{"compound": "α-cristobalite SiO2(101) with 4.9 single silanols per nm²", "system": "reaction O-SiMe2(NMe2)* + H2O2 → O-SiMe2(OOH)* + HNMe2 (co-reactant's ligand exchange; following O-H* + SiMe2(NMe2)2 → O-SiMe2(NMe2)* + HNMe2; the grafted Si is bonded to one O of the surface), 1.63 nm² cell", "method": "ωB97M-V//r2SCAN+rVV10 with a CCSD(T) cluster correction", "remark": "r2SCAN+rVV10 missed its lab check on barriers; a higher saddle may lie on the way; a lower path may exist", "activation barrier from the adsorbed state [eV]": 0.94, "transition-state energy relative to the separated reactants [eV]": 0.25, "Eb,rev referenced to the adsorbed products [eV]": 1.50, "overall activation energy, largest rise from any state to a later one, with desorption included [eV]": 0.94}
{"compound": "Si(100)-(2×1):F with one F on each dimer atom", "system": "etch step (*Si)2GeF2 + HF(g) → (*Si)GeF3 + *SiH (HF breaking the Ge-Si back bond; once the site has reacted with 1 F2; Ge in place of the reacting Si atom), surface unit cell of 1.18 nm²", "method": "rev-vdW-DF2//r2SCAN+rVV10", "remark": "r2SCAN+rVV10 missed its lab check on barriers", "intrinsic activation energy (relative to the adsorbed reactant) [eV]": 1.69, "transition-state energy relative to the separated reactants [eV]": 1.40, "transition-state energy relative to the final state, ETS − EFS [eV]": 1.56, "effective activation energy Ea,eff (largest uphill climb from any state to a later one) [eV]": 1.69}
{"compound": "β-phase Si3N4(0001) with surface group densities of 6.0 nm⁻² (NH2) and 6.0 nm⁻² (NH)", "system": "reaction Hf-N-H* + WF6 → Hf-N-WF5* + HF (next cycle's ligand exchange; following N-H* + HfCl4 → N-HfCl3* + HCl and then N-HfCl3* + NH3 → N-HfCl2(NH2)* + HCl and then N-HfCl2(NH2)* + NH3 → N-HfCl(NH2)2* + HCl and then N-HfCl(NH2)2* + NH3 → N-Hf(NH2)3* + HCl; the grafted Hf is bonded to one N and two NH2 of the surface), surface cell area 1.50 nm²", "method": "HSE06-D3(BJ)//r2SCAN+rVV10", "remark": "r2SCAN+rVV10 missed its lab check on barriers; other bonds change too", "activation energy referenced to an intermediate [eV]": 0.94, "transition-state energy relative to the separated reactants [eV]": -1.53, "reverse barrier relative to an intermediate state [eV]": 0.96}
{"compound": "Si(111)-2×2 with adatoms, otherwise clean", "system": "reaction Cl* + H* → HCl(g) (recombinative desorption) at an adatom and the nearest rest atom (Si-Cl and Ge-H), surface cell area 1.54 nm²", "method": "r2SCAN+rVV10", "remark": "this method missed its lab check on barriers", "activation barrier [eV]": 1.95, "Eb,rev referenced to the adsorbed products [eV]": 0.06, "overall activation energy, largest rise from any state to a later one, with desorption included [eV]": 2.22}
{"compound": "OH-terminated amorphous TiO2 (4.1 OH nm⁻²)", "system": "reaction O-H* + Hf(MeCp)2Me(OMe) → O-Hf(MeCp)2(OMe)* + CH4 (Hf(MeCp)2Me(OMe) = methoxo(methyl)bis(methylcyclopentadienyl)hafnium), 1.46 nm² surface unit cell", "method": "r2SCAN+rVV10", "remark": "this method missed its lab check on barriers; one patch of a glass that a learned potential made", "Ea from the adsorbed state [eV]": 0.44, "transition-state energy relative to the separated reactants [eV]": -1.19}
{"compound": "amorphous HfO2 with 6.7 OH per nm²", "system": "reaction C3H9OSi* + H* → C3H10OSi at a full inhibitor layer of methoxytrimethylsilane (bound by SiMe3(OMe) + H* → SiC3H9* + CH4O; 2.5 per nm²), 1.19 nm² cell", "method": "r2SCAN+rVV10", "remark": "this method missed its lab check on layers' densities and losses; one patch of a glass that a learned potential made", "activation energy [eV]": 0.80, "reaction energy with products adsorbed [eV]": 0.79, "E_rxn, separated final state [eV]": 2.28, "energy cost of desorbing the volatile by-product [eV]": 1.49}